## Zn-doped AlP (F-43m, 6.25% of Al sites substituted, 1.5×10²¹ cm⁻³), periodic dopants in charge state q = 0, undoped lattice parameters from r2SCAN, w/o SOC
LAK on r2SCAN geometries results
remark: not checked against measurements; the mass is rough, as the band is strongly mixed
doped-to-undoped band velocity ratio at the Fermi surface, corrected for supercell band folding: 0.99

## protolytic elimination of HI from Ti(NH2)I3 + NH3 to form Ti(NH2)2I2 in the gas phase
transition-state theory with Eckart tunneling on PBE0-D3(BJ)//ωB97X-D3(BJ) results
remark: the same calculation in ωB97M-V missed its lab check on rates
log10 of the bimolecular rate constant in cm³/(molecule·s) at 100 °C (high-pressure limit): -19.9
log10 of the bimolecular rate constant in cm³/(molecule·s) at 200 °C (high-pressure limit): -18.6
log10 of the bimolecular rate constant in cm³/(molecule·s) at 300 °C (high-pressure limit): -17.7
log10 of the bimolecular rate constant in cm³/(molecule·s) at 400 °C (high-pressure limit): -17.0

## amorphous gallium-zinc oxide (2:1 Ga:Zn), O atom (bonded to 2 Ga and 1 Zn; 3.02 Å from the defect) at an O vacancy holding one H (charge +1; as H on metal; the missing O was bonded to 3 Ga; nearest metals Ga at 1.7 Å, Ga at 2.1 Å, Ga at 3.0 Å, Ga at 3.0 Å and Zn at 3.1 Å)
HSE06 on r2SCAN geometries results
remark: such values missed their lab check; a learned potential made the glass
¹⁷O QCC (C_Q): 6.00 MHz

## amorphous In-Ga-Zn-O (In:Ga:Zn = 4:2:3), 12 O atoms (those within 4 Å of the defect) at an O vacancy (charge +2; the missing O was bonded to 1 In, 1 Ga and 1 Zn; nearest metals In at 2.3 Å, Zn at 2.7 Å, Zn at 2.7 Å, Ga at 3.2 Å and Ga at 3.4 Å)
r2SCAN results
remark: not checked against measurements; a learned potential made the glass; includes a lasting rearrangement of the glass; without the cell's charged background, about 0.2 eV higher per unit of positive charge
site-averaged initial-state O 1s CLBE shift relative to the same sites without the defect: -0.01 eV

## V_O near the SiO2/Al0.25Ga0.75N interface on the polar faces of Al0.25Ga0.75N, 5.9 Å into the amorphous SiO2 from interface 1, the metal face, (0001), of Al0.25Ga0.75N against SiO2, total charge 0, reaction: among the atoms of Si-Si + H2, a step that breaks H-H and forms Si-H and Si-H
r2SCAN results
remark: one path at one site in one model; a more direct path may be much lower; may include a change elsewhere in the stack; the reactants have a lower arrangement; only H's modes are counted; not checked against measurements
ΔE_ZPE‡ (forward, H): 0.001 eV
ΔE_ZPE‡ (forward, D): 0.001 eV
ZPE correction to the reverse activation energy (H): -0.104 eV
zero-point contribution to the barrier of the back reaction with deuterium: -0.074 eV
zero-point energy contribution to ΔE of reaction, with hydrogen: 0.106 eV
ZPE(final state) − ZPE(initial state), D isotope: 0.075 eV

## reaction H2O2* → 2 OH* on Ir(111) precovered with 2.5 Me-amd per nm², 1.61 nm² cell, Me-amd: N,N'-dimethylacetamidinate
rev-vdW-DF2 results
transition-state O–O bond length for the bond being broken: 1.60 angstrom
imaginary frequency of the transition state (magnitude, rigid slab): 368 cm^-1
q_Bader(ads) at the TS: -0.20 e
ΔZPE‡ (forward): -0.04 eV

## amorphous indium-gallium oxide (2:1 In:Ga), In atom (bonded to 6 O; 3.77 Å from the defect) at an O vacancy (charge +2; the missing O was bonded to 2 In and 1 Ga; nearest metals Ga at 2.0 Å, In at 2.3 Å, In at 2.5 Å, Ga at 2.7 Å and In at 3.0 Å)
r2SCAN results
remark: such values missed their lab check, which had only other elements; a learned potential made the glass
¹¹⁵In NMR quadrupolar coupling parameter C_Q: 280 MHz
EFG asymmetry parameter η: 0.23

## amorphous InGaZnO4 with 6.9 OH/nm², band of the symmetric Si-Cl stretch of Cl bonded to Si (mixed with the skeletal bend at Si bonded to two Cl, O and Si; the 3rd highest in wavenumber of 3 such; one mode per cell) at the reacting site before the step O-H* + O-Si(SiCl3)Cl2* → (O)2Si(SiCl3)Cl* + HCl (earlier: Si2Cl6 binds at O-H and loses Cl as HCl; SiCl3 = trichlorosilyl), 1.2 nm² per periodic cell
r2SCAN+rVV10 results
remark: not checked against measurements; one small patch, and a learned potential made the glass
IIR per cell (E ⊥ surface): 14 km/mol

## a shorted capacitor of polar (Pca21) Hf0.5Zr0.5O2 (001) between Mo(110) electrodes, 8 cation planes thick, ordered alloy, bcc Mo strained to fit the film, abrupt single-domain model, polarization counted from cubic fluorite, with 1 O removed for each outermost cation at its top interface, at the bottom electrode
LDA on r2SCAN+rVV10 geometries results
remark: the same calculation in r2SCAN+rVV10 missed its lab check; includes any change in the interface's bonding
change in electron Schottky barrier height on polarization reversal (P away from minus toward the electrode): -0.21 eV

## amorphous phase of Hf2Si2O5N2, one N2 molecule, at rest in the deepest energy well of a single cell, centered 2.42 Å from the closest atom of the undisturbed matrix, with a closest contact of 2.57 Å between N and O
r2SCAN+rVV10 results
remark: a learned potential made the glass
QTAIM charge of the molecule: -0.04 e
bond length r of the molecule: 1.112 angstrom
maximum atomic displacement of the glass: 0.28 angstrom
distortion energy of the glass matrix: 0.17 eV

## RuCp2 adsorbed on fluorinated bixbyite Y2O3(111), with 9.3 F per nm², undissociated, 0.52 molecules/nm²
RPBE-D3//r2SCAN+rVV10 results
remark: not checked against measurements; one of several forms of this termination
adsorption energy, defined as E(adsorbate/surface) − E(surface) − E(free adsorbate): -0.48 eV

## amorphous indium-zinc oxide (1:5 In:Zn), Zn atom (bonded to 4 O; 3.19 Å from the defect) at an O vacancy (charge +2; the missing O was bonded to 3 In and 1 Zn; nearest metals In at 2.3 Å, In at 2.4 Å, In at 2.7 Å, Zn at 2.8 Å and Zn at 3.2 Å)
HSE06 on r2SCAN geometries results
remark: such values missed their lab check; a learned potential made the glass
QCC C_Q for Zn-67: 24.5 MHz

## bare MgO(100), C atom (bonded to 2 C and F) of intact adsorbed hexafluorobutadiene, coverage 0.71 per nm²
PBEsol ΔSCF on r2SCAN+rVV10 geometries results
remark: its lab check passed, but had no case like this; at best metastable, as a reacted form is lower
BE(C 1s) relative to E_vac of the surface prior to adsorption (single-line experimental calibration): 291.51 eV

## ZrAl (space group Cmcm), O_i-Va_Zr pair
RPBE + defect scattering theory results
remark: not checked against measurements; only metastable, as the same atoms are lower as a pair
Δρ0,avg/c in the dilute limit: 51.7 μΩ cm per at.%

## bare β-Ga2O3(010) slab, etch step HBr(g) → Br (on 2 Ga) + H (on 1 O) (HBr splitting its H-Br bond, starting over Ga and O), A_cell = 1.37 nm²
r2SCAN+rVV10 results
remark: not checked against measurements; no saddle was found; the surface is metastable, as it has a lower form
activation energy Ea referenced to the path's starting point: 0.00 eV

## amorphous indium-zinc oxide (1:2 In:Zn), O atom (bonded to 1 In and 2 Zn; 3.80 Å from the defect) at interstitial H (charge +1; as a hydroxyl; nearest metals Zn at 2.3 Å, Zn at 2.5 Å, Zn at 2.5 Å, In at 2.6 Å and Zn at 2.7 Å)
LAK on r2SCAN geometries results
remark: such values missed their lab check; a learned potential made the glass
¹⁷O QCC (C_Q): 4.04 MHz

## bare Ag(111), ordered monolayer of the phosphonic acid C4H11O3P (R-PO(OH)2 → RPO3* + H2, R = butyl), 3.97 molecules per nm², 2 per cell
rev-vdW-DF2 results
remark: this kind of calculation missed its lab check; such tilts were far too large
average inclination of the tails to the substrate normal: 53.5 degrees

## amorphous In-Ga-Zn oxide (In:Ga:Zn = 2:1:2), Ga atom (bonded to 4 O; 3.05 Å from the defect) at an O vacancy holding two H (charge 0; as two H on metals; the missing O was bonded to 2 In and 1 Zn; nearest metals Zn at 2.0 Å, In at 2.1 Å, Zn at 2.9 Å, In at 3.1 Å and Zn at 3.4 Å)
LAK on r2SCAN geometries results
remark: such values missed their lab check; a learned potential made the glass; includes a lasting rearrangement of the glass
NQCC C_Q for Ga-71: 11.3 MHz

## a-HfO2-coated a-SiO2, Hf atom (bonded to 1 H at 2.03 Å and 6 O at 2.05 to 2.19 Å; bonded to the added H; 3.5 Å into the amorphous HfO2 from the interface) at interstitial H (charge -1; 5.2 Å into the amorphous HfO2 from the interface) in a stack
HSE06 ΔSCF results
remark: atoms' shifts narrowly missed their lab check; one small model of the interface; includes a wider rearrangement of the stack; the frozen core made Hf's shifts 21% too large in test molecules
hafnium 4f binding energy minus its average over the interior of the amorphous HfO2 lacking the defect: -0.44 eV

## sphalerite ZnTe, H_i center, -1 charge state, excluding phonon scattering by free carriers
HSE06 (partly with r2SCAN force constants) + T-matrix and Boltzmann transport results
remark: the same calculation in r2SCAN missed its lab check on dopants that give free carriers; the defect's scattering is probably a little low; rough, as an atom is too loosely held to be harmonic
lattice thermal conductivity κL (300 K, 1e17 defects/cm³): 17.8 W/m·K
phononic thermal conductivity at 300 K with 1 × 10¹⁸ defects per cubic centimeter: 16.7 W/m·K
κph (T = 300 K, n_def = 1 × 10¹⁹ cm⁻³): 13.1 W/m·K
kph (300 K, defect conc. 1e20 cm⁻³): 6.81 W/m·K
phonon thermal conductivity at 300 K and a defect density of 1 × 10²¹ cm⁻³: 2.30 W/m·K

## amorphous SiO2 with 4.1 OH per nm², band of the antisymmetric Si-O stretch of O bonded to two Si (one mode per cell) at the reacting site before the step O-H* + O-Si(nPr)Cl2* → (O)2Si(nPr)Cl* + HCl (earlier: Si(nPr)Cl3 binds at O-H and loses Cl as HCl), 1.5 nm² cell
rev-vdW-DF2 results
remark: one small patch, and a learned potential made the glass
average length of the stretching bonds: 1.644 angstrom

## hexagonal La2O3 (space group P-3m1), Zr_La-Va_O pair, O site (4 × La, 2.37–2.45 Å), q = +3
r2SCAN results
⟨q_Bader⟩ over 3 O atoms at 1.9 Å from the defect centre: -1.38 e
⟨q_Bader⟩ over 3 O atoms at 3.1 Å from the defect centre: -1.41 e
QTAIM charge of a single La atom 3.1 Å away from the defect centre: 2.08 e
⟨q_Bader⟩ over 2 La atoms at 3.2 Å from the defect centre: 2.08 e
⟨q_Bader⟩ over 3 O atoms at 3.9 Å from the defect centre: -1.43 e
⟨q_Bader⟩ over 2 La atoms at 4.0 Å from the defect centre: 2.10 e

## Mo(110) with no preadsorbed species, loss peak (mostly the C-H stretch of CH3 bonded to Mo and Si; the higher in wavenumber of 2 such) in the infrared difference spectrum (after less before, reacting groups only, field normal to the surface, 20 cm-1 line width) of the step F* + SiMe3* → SiMe3F (earlier: SiMe3F dissociates at its bond to F), 1.1 nm² per periodic cell
r2SCAN+rVV10 results
remark: not checked against measurements; the product may have lower forms
IR intensity loss per cell (equivalent single line of the same peak height): 6.2 km/mol

## product complex (PC) for the abstraction ReCl5(g) + CH3(g) → ReCl4(g) + CH3Cl(g), spin multiplicity 4
PW6B95-D3(BJ)//ωB97X-D3(BJ) results
remark: not checked against measurements; strong spin-orbit coupling is left out
enthalpy minus the summed enthalpies of the isolated reactants, all at 298 K: -145.1 kJ/mol

## amorphous In-Zn oxide (In:Zn = 2:1), O atom (bonded to 4 In; 3.15 Å from the defect) at an O vacancy (charge 0; the missing O was bonded to 3 In; nearest metals In at 1.7 Å, In at 2.1 Å, In at 3.4 Å, In at 3.6 Å and In at 3.8 Å)
r2SCAN results
remark: such values missed their lab check; a learned potential made the glass; it may ionize in a larger cell
¹⁷O QCC (C_Q): 3.26 MHz
EFG asymmetry parameter η: 0.62

## polar orthorhombic (Pca21) Hf0.5Zr0.5O2 with Tm on 12.5% of the cation sites and compensating vacancies on 3.12% of the O sites, stress-free, one quasi-random Hf14Zr14Tm4O62 cell
HSE06 results
mean static relative permittivity at constant strain: 24.0
static k value along the long a-axis at fixed strain: 20.0
ε22^S (static): 23.7
εcc(0) at fixed strain, c being the polar axis: 28.2

## ferroelectric LiTaO3, Er_Ta center
r2SCAN results
Bader charge on Er for defect charge state q = +2: 2.20 e
Bader charge on Er for defect charge state q = -2: 2.20 e

## pristine (110) face of RuAl, ordered monolayer of the carboxylic acid C12H24O3 (R-COOH → RCOO* + ½ H2, R = 11-hydroxyundecyl)
rev-vdW-DF2 results
remark: not checked against measurements; r2SCAN+rVV10's magnetism here may be an artefact; a small difference, which magnifies errors
differential reaction energy per molecule from 3.19 to 3.99 molecules/nm² (negative = favorable): -2.4 eV
differential reaction energy per molecule from 3.99 to 5.32 molecules/nm² (negative = favorable): -3.2 eV

## gas-phase dissociative ionization e⁻ + Co(CO)2(NO)(thf) → Co(CO)(NO)(thf)⁺ + CO + 2 e⁻, thf: tetrahydrofuran
ωB97M-V//ωB97X-D3(BJ) results
remark: not checked against measurements; far from the other functionals; spin-contaminated
thermochemical threshold Eth(0 K): 7.25 eV

## TS of the protolysis SiF3NH2(g) + NH3(g) → SiF2(NH2)2(g) + HF(g), on the singlet potential energy surface
ωB97X-D3(BJ) results
bond-breaking Si···F distance: 2.17 angstrom
MBO of the breaking Si–F bond: 0.38
bond-breaking H···N distance: 1.24 angstrom
MBO of the breaking H–N bond: 0.51
forming Si–N bond length: 1.81 angstrom
Mayer bond order of the forming Si-N bond: 0.92

## the reaction Rh(EtCp)(cod)* → Rh(cyclo[C(CHCH3)CHCHCHCH])(cod)* + H* on Rh(111) precovered with 5.7 CO per nm², 1.57 nm² cell, cod: 1,5-cyclooctadiene
r2SCAN+rVV10//rev-vdW-DF2 results
remark: the same calculation in rev-vdW-DF2 missed its lab check on clean surfaces' barriers; the slab's lower magnetic state isn't used
activation energy from the adsorbed reactant: 0.28 eV
ΔETS relative to the clean surface (gas-phase reference for both): -1.12 eV

## (Al, P):Hf0.5Zr0.5O2, antipolar orthorhombic Pbca, Al/(all cations) = 3.12%, P/(all cations) = 3.12%, no applied stress, one SQS realization with cell contents Hf15Zr15AlPO64
r2SCAN+rVV10 results
effective number of nearest neighbors of Al: 5.6
mean bond length around Al: 1.970 angstrom
effective number of nearest neighbors of Hf: 6.7
mean bond length around Hf: 2.128 angstrom
effective number of nearest neighbors of Zr: 6.7
mean bond length around Zr: 2.141 angstrom